Hf2Pd2Sn (P4/mbm); r²SCAN; d_NN(Pd–Pd) 2.71 angstrom; first-neighbor distance r(Hf–Pd) 2.73 angstrom; first-neighbor distance r(Pd–Sn) 2.91 angstrom
Mg10Ag3Au3 (P-62m); r²SCAN; N(E_F) including spin-orbit coupling 0.29 per eV per atom
TlMgSbS3 (P21/m); r²SCAN+rVV10; computed min. direct gap 1.69 eV; computed band gap with SOC 1.56 eV
Rb2NaAgF6 (Fm-3m); r²SCAN; CBM effective mass 3.30 m0
TlCrPuO6 (P-31c); r²SCAN+U; opposite-spin valence band edge below the VBM 1.11 eV; fully spin-polarised energy range at the bottom of the conduction band 0.67 eV
C12H16Cl4N2O6Pd (P-1); r²SCAN+rVV10; first-neighbor distance r(H–O) 0.97 angstrom; first-neighbor distance r(N–H) 1.03 angstrom; first-neighbor distance r(H–C) 1.08 angstrom; first-neighbor distance r(C–O) 1.22 angstrom; d_NN(C–C) 1.38 angstrom; first-neighbor distance r(H–Cl) 2.24 angstrom
Ba3BiO (Pm-3m); r²SCAN+rVV10; plasma energy 3.41 eV; r.m.s. Fermi speed 5.10 ×10⁵ m/s; electrical resistivity times electron MFP 22.2 ×10⁻¹⁶ Ω m²
AuTeCl7 (P-1); r²SCAN+rVV10; enthalpy of formation -0.66 eV atom⁻¹
Ni3PdSi4 (P21/m); r²SCAN; plasma energy 4.99 eV; r.m.s. Fermi speed 6.73 ×10⁵ m/s; electrical resistivity times electron MFP 13.7 ×10⁻¹⁶ Ω m²; minimum plasma frequency 4.36 eV; ħω_p (max) 5.42 eV; product of bulk resistivity and mean free path (ρ_0λ) along the optimal axis 11.1 ×10⁻¹⁶ Ω m²
Na2MgSiSe4 (I-4); r²SCAN+rVV10; first-neighbor distance r(Si–Se) 2.28 angstrom; first-neighbor distance r(Mg–Se) 2.55 angstrom; first-neighbor distance r(Na–Se) 2.80 angstrom
Co(BF4)F (C2/c); r²SCAN+U; m_e* (DOS) 44 m0; effective density of states for electrons at T = 300 K 7.2e+21 cm^-3; energy difference from the first conduction band to the next with the same spin 0.00 eV; hole mass 8.4 m0; density-of-states mass m_d* for holes 18 m0; valence band effective density of states N_v at 300 K 2e+21 cm^-3
Au5Zn4In (P4/mmm); r²SCAN; ε_2^inter(3 eV) 6.0; ε_2^inter(5 eV) 3.2
HfZr3O (Pm-3m); r²SCAN; single-crystal elastic constant C11 207 GPa; single-crystal elastic constant C12 98.9 GPa; single-crystal elastic constant C44 88.7 GPa
Y2IrGa8 (P4/mmm); r²SCAN; worst-axis resistivity scaling figure of merit ρ_0 × λ 27.5 ×10⁻¹⁶ Ω m²
Zr6Rh5Ir (Immm); r²SCAN; plasma energy 4.50 eV; r.m.s. Fermi speed 4.15 ×10⁵ m/s; electrical resistivity times electron MFP 10.7 ×10⁻¹⁶ Ω m²; minimum plasma frequency 3.87 eV; ħω_p (max) 5.26 eV; product of bulk resistivity and mean free path (ρ_0λ) along the optimal axis 8.02 ×10⁻¹⁶ Ω m²
Sr3Ca (Pm-3m); r²SCAN; average Bader charge of Sr 0.44 e; average Bader charge of Ca -1.32 e